Within scalar-relativistic LDA, a single gas-phase pair of neutral Fe and Co atoms (lowest electronic state found, head-on collision, vs. center-of-mass energy) (remark: not checked against measurements) is found to have a minimum internuclear distance at a collision energy of 1 eV of 1.435 angstrom, a minimum internuclear distance at a collision energy of 3 eV of 1.382 angstrom, a minimum internuclear distance at a collision energy of 10 eV of 1.260 angstrom, a minimum internuclear distance at a collision energy of 30 eV of 1.098 angstrom, a minimum internuclear distance at a collision energy of 100 eV of 0.899 angstrom and a minimum internuclear distance at a collision energy of 300 eV of 0.705 angstrom.
A Mo(i) center in gallium(III) arsenide (with 1 × 10²⁰ cm⁻³ of charge-neutral defects) was studied in HSE06 (partly with r²SCAN force constants) + T-matrix and Boltzmann transport (remark: the same calculation in r2SCAN missed its lab check; from a small supercell, whose images affect the defect strongly), where its κL at 200 K equals 32.3 W/m-K, its κL at 400 K equals 19.0 W/m-K and its κL at 600 K equals 13.6 W/m-K.
Within r²SCAN+rVV10, the etch step (*O)SiF3 + HF(g) → *OH + SiF4(g) (HF breaking the last Si-O back bond; once the site has reacted with 2 HF) on α-cristobalite SiO2(101) with 4.9 Q3 silanols per nm² (simulation cell with a 1.63 nm² cross-section parallel to the surface) is found to have a difference in zero-point energy between the transition state and the adsorbed state (TS minus adsorbed) of -0.09 eV, a zero-point energy correction to the transition-state energy, relative to the separated reactants of -0.01 eV, a ZPE correction to the adsorption energy before reaction of 0.09 eV and a zero-point contribution to the reaction energy with reactants and products both at infinite separation of 0.08 eV.
Within LAK on r²SCAN geometries, an O atom (bonded to 1 In, 1 Ga and 1 Zn; 3.68 Å from the defect) at interstitial H (charge +1; as a hydroxyl; nearest metals In at 2.6 Å, In at 2.8 Å, In at 2.9 Å, In at 3.0 Å and Ga at 3.1 Å) in In-Ga-Zn oxide (amorphous, 2:2:1 metal atomic ratio) (remark: such values missed their lab check; a learned potential made the glass) is found to have a ¹⁷O quadrupole coupling constant (C_Q) of 4.24 MHz.